First-principles data

monoclinic PtRuLa4 in C2/c | r2SCAN meta-GGA | shear modulus: 11.4 GPa | Young's modulus: 30.2 GPa | Poisson ratio: 0.32 | density: 7.35 g/cm³ | hydrostatic bulk modulus: 23.7 GPa | universal anisotropy index: 2.0